r2SCAN meta-GGA gives Al<sub>3</sub>LuO<sub>6</sub> (Cmcm) a V/N of 9.5 Å3/atom.
r2SCAN meta-GGA predicts that IrCuO<sub>2</sub> (P-1) has a formation energy per atom of -0.65 eV atom⁻¹.
r2SCAN meta-GGA predicts that CoMn<sub>9</sub>Ge<sub>4</sub> (I222) has a V/N of 13.9 Å3/atom.
r2SCAN meta-GGA predicts that WCs<sub>6</sub>As<sub>4</sub> (P-43m) has a net magnetization of 0.00 μB per atom.
r2SCAN meta-GGA gives Os<sub>3</sub>Zr<sub>8</sub>HfB<sub>12</sub> (Pmm2) a V/N of 12.1 Å3/atom.
r²SCAN+rVV10 gives SnInSiSb (R3m) a formation energy per atom of 0.04 eV atom⁻¹.
r2SCAN meta-GGA gives Pd<sub>2</sub>ZnSiO<sub>5</sub> (P222<sub>1</sub>) a formation energy per atom of -1.60 eV atom⁻¹.
r2SCAN meta-GGA gives RuSnNa<sub>2</sub>O<sub>6</sub> (P2<sub>1</sub>/c) a net magnetization of 0.20 μB per atom.